{"formula": "the gas-phase dissociative ionization e⁻ + AlMe2(NEtMe) → AlMe2 + NEtMe⁺ (rearranged) + 2 e⁻", "xc": "ωB97M-V//ωB97X-D3(BJ)", "remark": "not checked against measurements", "thermochemical threshold energy at 0 K [eV]": 9.30}
{"formula": "4H-SiC", "case": "point defect Bi_Si, 4H, hexagonal silicon site, +1 charge state, defect density 1e20 cm⁻³, electron-phonon scattering neglected, isotropic average", "xc": "PBEsol (partly with r2SCAN force constants) + T-matrix and Boltzmann transport", "remark": "the same calculation in r2SCAN missed its lab check on dopants that give free carriers; from a small supercell, whose images affect the defect strongly", "lattice thermal conductivity at 300 K (with only the defect's mass change) [W/(m K)]": 127}